Calculated properties

With GGA-PBEsol, we obtain for a neutral scandium-site vacancy (V_{Sc}) (site 1 of 2) in Sc₄GaC₂Bi [P6̄m2] (calculated in a cell of 32 atoms) a N(E) within ~0.4 eV of EF of 0.512 states/eV per atom. Calculations on the (110) surface of CoCuInBi [Pmc21] (16.1 Å film) with GGA-PBEsol yield a N(E) within ~0.2 eV of EF of 0.729 states/eV per atom, a spin polarisation near the Fermi level of -27.88 % and a maximum site-projected spin moment of 1.260 μ_B. Calculations on the TaV₂Co₅ (100) surface [I4/mmm] (9.0 Å thick film) with GGA-PBEsol yield a work function Φ of 4.6 eV. With GGA-PBEsol, we obtain for Ru₂Ni₃Cu₂ [R3m] a calculated electronic band gap of 0.0 eV. Calculations on the Ti₃CN₂ (010) surface [Cmcm] (12.7 Å thick film) with DFT-LDA yield a N(E) within ~0.2 eV of EF of 0.368 states/eV per atom. Calculations on Sc₂ZrNiCu₂Al₂Ga [Amm2] with vdW-DF3-opt1 yield a V/N of 16 Å³ per atom. Calculations on P substituting for O in Rb2CdSe2O6 [R-3m] (1 in 24) with DD-r2SCANH yield a calculated HOMO-LUMO gap of 3.513 eV, a total magnetic moment per cell of 1 μ_B and a maximum site-projected spin moment of 0.454 μ_B. With HISS, we obtain for the Zr₂TiO₆ (101) surface [P4₂/mnm] (8.5 Å thick film) a calculated minimum vertical band gap of 6.357 eV. With GGA-PBEsol, we obtain for Ti₃Nb₃Si₄ [Amm2] a cell parameter a of 3.444 Å, a b of 9.405 Å and a unit-cell parameter c of 9.363 Å. With HISS, we obtain for the (11-20) surface of Sr3SSe2 [P-3m1] (4.3 Å film) (remark: doubtful: it includes the strain energy of another functional's geometry) a specific surface energy of 0.7 J m-2. With GGA-PBEsol, we obtain for substitutional scandium (Sc_{Ir}) in Ir [I4/mmm] (1 out of 36) a substitution energy E_sub of -2.2 eV. With MACE-MPA-0 (machine-learned potential), we obtain for ZnSb₂ [P2₁/c] a V/N of 32 Å³ per atom.